Calculated properties

formula & space group & system & functional & remark & bulk modulus [GPa] & experiment \\
\hline
ordered InP$_{0.5}$Sb$_{0.5}$ & P-4m2 & - & MACE-MPA-0 (machine-learned potential) & - & 52 & - \\
HfTi$_{5}$Ga$_{2}$O$_{2}$ & Amm2 & - & MACE-MPA-0 (machine-learned potential) & - & 170 & - \\
MnIr4CuCd2 & P4/mmm & - & PET-OMat-S (machine-learned potential) & - & 171 & - \\
CO2 & I-42d & - & Hartree-Fock & - & 189 & bulk modulus = 136 GPa (V (partially collapsed β-cristobalite), EOS fit to 8-65 GPa data, XRD equation of state) \\
NiFe$_{2}$TiO$_{6}$ & R3 & - & r2SCAN meta-GGA & doubtful & 208 & - \\
Y$_{5}$Sn$_{3}$N$_{8}$ & R-3m & - & PET-MAD-S 1.6 (machine-learned potential) & - & 125 & - \\
Ir$_{2}$Co$_{2}$RhAl$_{5}$ & C2/m & - & PET-OMat-S (machine-learned potential) & - & 195 & - \\
TaNb$_{2}$MoCo$_{8}$ & P3m1 & - & MACE-MPA-0 (machine-learned potential) & - & 216 & - \\
HfTaAg & P4/nmm & - & PET-OMAD-S (machine-learned potential) & - & 134 & - \\
ordered Mg$_{0.5}$Cd$_{0.5}$Se & P4/mmm & - & HSE06 hybrid DFT & - & 68 & - \\
Pb$_{2}$HgSeTe$_{2}$ & I4/mmm & - & PET-OMat-S (machine-learned potential) & - & 32 & - \\
CdLa5S8 & I-4 & - & PET-OMat-S (machine-learned potential) & - & 61 & - \\
CaAgPb$_{2}$ & P4/nmm & - & HSE06 hybrid DFT & - & 42 & - \\
V$_{2}$MoFe & Fm-3m & - & DFT (PBEsol) & - & 249 & - \\
La$_{3}$Se$_{2}$S & Immm & - & MACE-MPA-0 (machine-learned potential) & - & 71 & - \\
Ti3Nb3Ge2Si & P-62m & - & SevenNet-0 (machine-learned potential) & - & 143 & - \\
ZnPd$_{2}$In & Fm-3m & - & r2SCAN meta-GGA & - & 146 & - \\
Sr$_{2}$YScPd$_{4}$Zn$_{4}$ & C2/m & - & DFT (PBEsol) & - & 64 & - \\
Ti$_{4}$RuAl$_{5}$ & P4/mmm & - & PET-OMat-S (machine-learned potential) & - & 116 & - \\
AgGa$_{2}$S$_{3}$Br & Cm & - & PET-MAD-S 1.6 (machine-learned potential) & - & 35 & - \\
Nb4Ni3 & P6/mmm & on the lattice of Nb4Au3 & r2SCAN meta-GGA & - & 75 & - \\
Sc3IrO6 & R-3 & - & SevenNet-l3i5 (machine-learned potential) & - & 179 & - \\
B19 Mg$_{0.5}$Cd$_{0.5}$ & - & - & MACE-MPA-0 (machine-learned potential) & - & 39 & - \\
Sn$_{3}$PtS$_{7}$Te & R3m & - & DFT (PBEsol) & - & 41 & - \\